Simulation summary

lithium tantalum niobium selenide Li2TaNbSe4 (P-6m2, #187)
functional: r²SCAN shifted to the HSE06 gap
refractive index extrapolated to infinite wavelength: 3.45
high-frequency dielectric constant: 11.9
real part of the complex refractive index at 589 nm: 4.46
Δn (long-wavelength limit): 0.728
optical birefringence at 589 nm: 1.504
direct absorption onset at α = 1 μm⁻¹: 1.68 eV